crystal & system & theory & remark & E$_m$ of the Al self-interstitial along [$\bar{1}$01] [eV] & E$_m$ of the Al self-interstitial along [1$\bar{2}$1] [eV] \\
\hline
Al self-diffusion along the coincidence interface of Al(111) with N-terminated TiN(111) & commensurate 13:12 interface supercell, rotated 16.1°, TiN strained -1.7%/-1.7% & RPBE & the same calculation in r2SCAN missed its lab check; an idealized interface; may depend on the cell's width; the clean interface may be only metastable & 0.14 & 0.14 \\